DFT results

| Compound | Theory | Remark | ΔE<sub>seg</sub> (reference: most stable solute site in bulk Ru, negative = segregation favored) [eV] |
|---|---|---|---|
| S diffusion along the [1-210] symmetric tilt boundary with a (10-13) boundary plane in hcp Ru | RPBE | the same calculation in r2SCAN missed its lab check | -1.25 |